Computed values

compound  symmetry  case  functional  remark  change in formation energy at a hydrostatic volume change of -1.5% (charge +1, Fermi level at the valence band top) [meV]  change in formation energy at a hydrostatic volume change of +1.5% (charge +1, Fermi level at the valence band top) [meV]  change in formation energy at -2% biaxial strain in the (001) plane (charge +1, Fermi level at the valence band top) [meV]  change in formation energy at +2% biaxial strain in the (001) plane (charge +1, Fermi level at the valence band top) [meV]  change in formation energy at -1% strain under uniaxial stress along [100] in the most favourable orientation (charge +1, Fermi level at the valence band top) [meV]  change in formation energy at +1% strain under uniaxial stress along [100] in the most favourable orientation (charge +1, Fermi level at the valence band top) [meV]
α-Al2O3  R-3c  Zr on Al's site, in its lowest form at each charge  HSE06  not checked against measurements  253  -246  683  -425  116  -78